DFT results

At the r²SCAN level, Cu substituting for Mg (10-fold site) in Mg5YPt (Cmcm) (1 in 30) shows an energy of substitution of 0.44 eV.

At the PBE0 level, CaZnSiGeN4 (I-4) shows a calculated bandgap of 4.36 eV.

At the r2SCAN+rVV10 level, a neutral nickel vacancy defect (next to 3 As and 2 O) in NiAsO2 (No. 1) (32-atom simulation cell, with respect to the elemental phases) (remark: not the ground state; doubtful: it includes the strain energy of another functional's geometry) shows a defect formation enthalpy ΔH_f of 1.09 eV.

At the r2SCAN+D4+SOC level, a (100)-oriented surface of Au6Ag2Zn3 (No. 12) (thickness t = 9.2 Å) (remark: doubtful) shows a N(E) within ~0.2 eV of E_F of 0.323 states/eV per atom.

At the rMS-RPBEl level, tin replacing iron in Ba2FeTaO6 (No. 225) (substitution level 1/4) (remark: not the ground state; doubtful: the cells may be in different spin or electronic states, so their differences needn't come from the stated change) shows a total magnetization of the cell of 14 μB and a largest on-site spin moment of 3.987 μB.

According to r2SCAN+rVV10, a 2D slab of NbCo2Te3 (No. 11) (2-layer stack) has a workfunction of 4.59 eV.

According to DD-r2SCANH, Mg2YBiO6 (No. 146) has a calculated HOMO-LUMO energy gap ΔE_HL of 4.321 eV.

At the TASK level, a (11-20)-oriented surface of Cd4HgS2Se3 (No. 160) (thickness t = 4.2 Å) shows an electron affinity of 3.14 eV.

According to rMS-RPBEl, a (100)-oriented surface of TiAlN (No. 119) (thickness t = 4.2 Å) has a workfunction of 3.11 eV.

According to TM, WPt12Al3 (No. 123) has a N(E) within ~0.4 eV of E_F of 0.517 states/eV per atom.

According to r2SCAN+D3(BJ), a 2D slab of WMo2S6 (No. 8) (number of layers: 1) has an E_vac − E_VBM of 6.07 eV.

According to PBEsol, a (010)-oriented surface of Ca2ZrSnS6 (No. 14) (thickness t = 10.5 Å) has an electron affinity of 5.16 eV.

At the r²SCAN level, Ba3SrAu4Sn2 (No. 5) shows a V/N of 29.8 Å³/atom.

At the HISS+SOC level, a (11-20)-oriented surface of InSbSnS (No. 160) (thickness t = 7.1 Å) (remark: doubtful: it includes the strain energy of another functional's geometry) shows a γ_surf of 0.24 J m-2.

According to HISS, a (100)-oriented surface of AgCuF3 (No. 62) (thickness t = 11.1 Å) (remark: doubtful: the cells may differ in a second way, such as a distortion that only some of them made, so their differences needn't come from the stated change) has a calculated bandgap of 3.98 eV.

At the optPBE-vdW level, a (110)-oriented surface of Zr4Zn3Al (No. 123) (thickness t = 6.5 Å) (remark: doubtful: it includes the strain energy of another functional's geometry) shows a γ_surf of 1.63 J m-2.

At the r²SCAN level, PdCrO4 (I41md) shows a N(E) within ~0.4 eV of E_F of 0.262 states/eV per atom, a degree of spin polarisation around E_F of 94.23 % and a largest on-site spin moment of 1.890 μB.

At the HSE06 level, a (100)-oriented surface of CaInO2Cl (No. 12) (thickness t = 16.2 Å) shows an electron affinity of 3.88 eV.

According to SOGGA, HgPb2Br4 (No. 12) has a ⟨ε_∞⟩ of 5.054 and a directionally averaged long-wavelength refractive index of 2.248.

According to PBEsol, a (010)-oriented surface of Cd2ZnS3 (No. 31) (thickness t = 12.1 Å) has an electron affinity of 4.28 eV.

According to OFR2, lutetium replacing zirconium in CdI2-type ZrTe2 (substitution level 1/9) (remark: doubtful: it includes the strain energy of another functional's geometry) has an energy of substitution of -0.39 eV.

At the LDA level, the (110) surface of AgCu3 (P4/mmm) (7.6 Å film) (remark: doubtful: it includes the strain energy of another functional's geometry) shows a γ_surf of 1.87 J m-2.

At the PBEsol level, a (11-20)-oriented surface of AlB2-type MoB2 (thickness t = 7.5 Å) shows a γ_surf of 2.60 J m-2.

According to LDA, a (0001)-oriented surface of Sc4Pd2Al (No. 166) (thickness t = 14.7 Å) has a workfunction of 2.89 eV.

According to PET-OMat-S (machine-learned potential), RhCo4Ga5 (P4/mmm) has a V/N of 12.4 Å³/atom.

At the rev-vdW-DF2 level, In4HfTiSe6 (No. 6) shows a V/N of 26.2 Å³/atom.

According to HSE06, gallium replacing nickel in Cu3Au-type Ni3Sn (substitution level 1/24) has a N(E) within ~0.4 eV of E_F of 0.302 states/eV per atom.

At the HSEsol+SOC level, a (001)-oriented surface of In2BiTe (No. 63) (thickness t = 12.3 Å) (remark: doubtful: the gap is so narrow that the bands may be crossed or inverted) shows a calculated lowest direct band-gap energy E_dir of 0.249 eV.

According to r²SCAN, a (010)-oriented surface of ZrTaW2C4 (No. 11) (thickness t = 6.2 Å) has a N(E) within ~0.2 eV of E_F of 0.363 states/eV per atom.

According to r²SCAN, a (110)-oriented surface of Ca2LaCu (No. 99) (thickness t = 10.2 Å) has a ⟨d_NN⟩ of 3.104 angstrom, a film thickness t from the outermost nuclear positions of 8.053 angstrom and a smallest interatomic separation of 2.863 angstrom.

At the MACE-MPA-0 (machine-learned potential) level, Te substituting for P in GaAlPAs (P3m1) (1 in 9) shows an energy of substitution of 0.41 eV.

According to r²SCAN, Ag5Cu2 (No. 12) has a formation energy per atom of 0.06 eV/atom.